Calculated properties

formula	case	theory	remark	adsorption energy, negative when adsorption is favourable [eV]
AlCl3 adsorbed on fluorinated monoclinic HfO2(-111), with 18.3 F per nm²	coverage 0.76 per nm², intact	rev-vdW-DF2//r2SCAN+rVV10	not checked against measurements; counts from the monomer, though the vapour can be largely dimers; the surface is metastable, as it has a lower form; a bond of the surface opens	-1.32